DFT results

Formula & Space group & Case & Method & Mean distance to the nearest neighbour [Å] & Distance between the film's outermost nuclei [Å] & Shortest distance between two atoms [Å] \\
\hline
Cd$_{3}$ZnSe$_{2}$Te$_{2}$ (010) surface & Cm & film thickness 11.1 Å & GGA-PBE & 2.616 & 9.684 & 2.427 \\